## rhombohedral TiPd4Al3 (R-3m, No. 166), neutral Al vacancy defect (site 2 of 2), vs. pure elements, 32 atoms/cell
HSE results
remark: doubtful: it includes the strain energy of another functional's geometry
formation energy: 2.24 eV

## tetragonal BaRuIrAs2 (I-4m2, No. 119), (100) facet, slab thickness = 8.2 Å
PBEsol+DMFT results
largest persistent d-electron local moment in the paramagnet: 0.325 μ_B
largest unscreened (instantaneous) d-shell local moment: 1.515 μ_B
mass enhancement m*/m: 1.160

## orthorhombic Fe3Ru5Co2Ni4 (Amm2, No. 38)
PET-OMat-S (machine-learned potential) results
cell volume per atom: 12.0 A^3/atom

## tetragonal LaScGa2 (P4/mmm, No. 123), neutral antisite La on the Ga sublattice, vs. pure elements, 32 atoms/cell
r²SCAN+SOC results
remark: doubtful: it includes the strain energy of another functional's geometry
formation energy: 1.88 eV

## monoclinic Ag2SnSb (P2_1/m, No. 11)
r²SCAN results
DOS within ~0.4 eV of EF: 0.346 states/eV per atom

## ZnSe (Pmmn), (100) surface, 4.0 Å film
HSE results
average nearest-neighbour interatomic distance: 2.399 Å
film thickness t from the outermost nuclear positions: 2.415 Å
minimum nearest-neighbour distance: 2.389 Å

## cubic MoAl (Fd-3m, No. 227), (110) facet, slab thickness = 6.5 Å
DFT-LDA results
DOS within ~0.2 eV of EF: 0.762 states/eV per atom

## trigonal V3SnSe8 (P-3m1, No. 164)
HSE06+D3(BJ) results
calculated band gap: 0.00 eV

## monoclinic CoSeBr (C2/m, No. 12), freestanding sheet, 1-layer slab
DFT-LDA results
electron affinity: 4.69 eV

## monoclinic Fe2Sc4SiGe3 (Cm, No. 8)
MACE-MPA-0 (machine-learned potential) results
bulk modulus B: 91 GPa

## tetragonal ZrTi4Co (P4/mmm, No. 123), (110) facet, slab thickness = 8.3 Å
r²SCAN results
remark: doubtful
surface energy γ: 1.82 J m-2

## NbVO5 (Pnma), Zr substituting for Nb, 1 in 4
r²SCAN+rVV10 results
max. atomic spin moment ms: 0.271 μ_B

## tetragonal Cu2GaAsSe4 (I-42m, No. 121), (100) facet, slab thickness = 8.5 Å
BEEF-vdW results
calculated band gap: 0.00 eV

## tetragonal CaPd2GeSi (P4/nmm, No. 129), neutral Si vacancy defect, vs. pure elements, 40 atoms/cell
HSE results
remark: doubtful: it includes the strain energy of another functional's geometry
formation energy: 1.34 eV

## cubic V3W5 (Im-3m, No. 229)
r²SCAN results
cell parameter a: 6.198 Å
crystallographic density Dx: 14.95 g/cm³
average nearest-neighbour interatomic distance: 2.684 Å
mean W–neighbor distance (8 nearest neighbors): 2.684 Å

## tetragonal IrPdNi2Si2 (P4mm, No. 99), Al incorporated on the Si sublattice (next to 1 Ir, 4 Ni and 4 Pd), 1 out of 8
r²SCAN results
DOS within ~0.4 eV of EF: 0.430 states/eV per atom